First-principles data

Task: estimate the r2SCAN result for Sr2AuO4 [I4/mmm] (on the lattice of Sr2CuO4).
Answer: theoretical band gap 0.00 eV

Q: What does PBEsol give for rhombohedral lead lanthanum tantalum oxide Pb2LaTaO6 [R-3]?
A: The shear modulus (Hill average) is 40.51 GPa, the Young's modulus (Hill average) is 107.5 GPa, the elastic constant C11 is 171.8 GPa, the elastic constant C12 is 101.0 GPa and the elastic constant C13 is 66.71 GPa.